Simulation summary

Formula	Symmetry	Theory	Net magnetic moment [μB per atom]
tetragonal sodium barium hydride (NaBaH₃)	I4/mcm, #140	r2SCAN meta-GGA	0.00
orthorhombic Br₂Cs₂I₂Mg	Pnma, #62	r2SCAN+rVV10	0.00
tetragonal titanium manganese beryllium silicide (Ti₄MnBeSi₂)	I4/mcm, #140	r2SCAN meta-GGA	0.00
rhombohedral lanthanum aluminum arsenide (La₆Al₂As₇)	R3̄, #148	r2SCAN meta-GGA	0.00